- Sr2Ni(PO4)2 (space group P21/c), (100) facet, terminated by SrO over O, from the bulk band edges: hybrid DFT (HSE06) ionization potential 6.48 eV
- wurtzite GaN (space group P63mc), P–S defect pair (P_N–S_N): DFT (r2SCAN) binding energy (positive if they attract) (P_N(0) + S_N(+1) → P_N–S_N(+1)) -0.03 eV
- AuAlTe2 (space group P42/m), self-trapped hole (STH): r2SCAN+rVV10 (remark: no self-trapped carrier was found) trapping energy 0.00 eV
- La2GeAt2 (space group P-3m1): r2SCAN+rVV10 theoretical layer band gap 0.61 eV, theoretical layer least direct gap 0.62 eV, theoretical layer band gap with spin-orbit coupling 0.37 eV
- CaCuP (space group P63/mmc), Cu self-interstitial, defect formation energy minimized over growth conditions: r2SCAN with HSE06 band edges formation energy with Fermi level at valence band top (charge +1) 2.61 eV, formation energy with Fermi level at valence band top (charge 0) 2.98 eV
- BiCuMgS3 (space group P21/m), (001) surface, ending in S over S and Mg, from the bulk band edges: hybrid DFT (HSE06) electron affinity 4.40 eV
- MgTa2Ir3Sb3 (space group Cc), Sb vacancy defect, 4a position with (x, y, z) = (0.24, 0.08, 0.76): DD-RSH-CAM transition level above valence band (-1/-2) 0.89 eV, transition level below conduction band (-1/-2) 0.49 eV, transition level above valence band (-2/-3) 1.03 eV, transition level below conduction band (-2/-3) 0.35 eV
- Ca2ThSi8O20 (space group I422), Ca vacancy defect, defect formation energy minimized over growth conditions: r2SCAN with HSE06 band edges (remark: further charges may be stable) formation energy with Fermi level at valence band top (charge -1) 5.68 eV, formation energy with Fermi level at valence band top (charge -2) 8.44 eV